Simulation summary

With r2SCAN+rVV10, we obtain for Cu at the Co position (12-fold site) in Co7 Ge3 Si3 Ti4 (space group R3m, no. 160) (1 out of 14) a density of states N(E) averaged over approximately EF ± 0.4 eV of 0.678 states/eV per atom.
Calculations on Ge at the Ga position in Ga1 Pt2 Sc2 (space group Immm, no. 71) (1 out of 6) with r²SCAN yield a density of states N(E) averaged over approximately EF ± 0.4 eV of 0.610 states/eV per atom.
Calculations on Bi at the Ge position in Ge1 Ni5 Si1 (space group P4/mmm, no. 123) (1 out of 4) with optB88-vdW yield a density of states N(E) averaged over approximately EF ± 0.4 eV of 0.405 states/eV per atom.
With BEEF-vdW, we obtain for a neutral Sr-site vacancy in Mg6 Sn2 Sr1 (space group P4/mmm, no. 123) (36-atom supercell) a density of states N(E) averaged over approximately EF ± 0.4 eV of 0.356 states/eV per atom.
With HSE, we obtain for Sr at the Nb position in A15 Nb₃Sn (space group Pm3̄n, no. 223) (1 out of 24) a density of states N(E) averaged over approximately EF ± 0.4 eV of 0.730 states/eV per atom.
With GGA-PBEsol, we obtain for a neutral Mo-on-Cr antisite in MoCr2 (space group Fd-3m) (24-atom cell) a density of states N(E) averaged over approximately EF ± 0.4 eV of 1.301 states/eV per atom.
With optB86b-vdW, we obtain for Cu3 Ga1 Ta1 Ti1 (space group Amm2, no. 38) a density of states N(E) averaged over approximately EF ± 0.4 eV of 0.938 states/eV per atom.
Calculations on UNi4Zn (space group F-43m) with MS1 yield a density of states N(E) averaged over approximately EF ± 0.4 eV of 1.395 states/eV per atom.
Calculations on Sn at the Si position (site 2 of 2) in Si3 Y1 (space group I4/mmm, no. 139) (1 out of 24) with HISS yield a density of states N(E) averaged over approximately EF ± 0.4 eV of 0.291 states/eV per atom.
Calculations on Cl at the Se position (site 2 of 2) in In5 Se6 (space group C2/m, no. 12) (16.7% Cl substitution) with HSE yield a density of states N(E) averaged over approximately EF ± 0.4 eV of 0.005 states/eV per atom.
With HSE, we obtain for Co at the W position in WC-type WN (1 out of 18) a density of states N(E) averaged over approximately EF ± 0.4 eV of 0.353 states/eV per atom.
Calculations on Hf2 Pt9 Zn1 (space group P4/mmm, no. 123) with r2SCAN+D3(BJ)-ATM+SOC yield a density of states N(E) averaged over approximately EF ± 0.4 eV of 0.496 states/eV per atom.
Calculations on a neutral H interstitial in B1 Mn2 Rh6 (space group Fm3̄m, no. 225) (36-atom supercell) with r²SCAN yield a density of states N(E) averaged over approximately EF ± 0.4 eV of 0.905 states/eV per atom, a spin polarization near the Fermi level of 30.11 % and a net spin magnetic moment per cell of 33.15 μ_B.
With HSE, we obtain for Sc at the Ru position in modified-fluorite RuO₂ (1 out of 8) a density of states N(E) averaged over approximately EF ± 0.4 eV of 0.271 states/eV per atom.
Calculations on Ga at the Cu position in Al3 Cu2 (space group P3̄m1, no. 164) (1 out of 12) with GGA-PBEsol yield a density of states N(E) averaged over approximately EF ± 0.4 eV of 0.300 states/eV per atom.
Calculations on Mo4 S1 Se15 Ti2 W2 (space group P1, no. 1) with rVV10 yield a density of states N(E) averaged over approximately EF ± 0.4 eV of 0.405 states/eV per atom.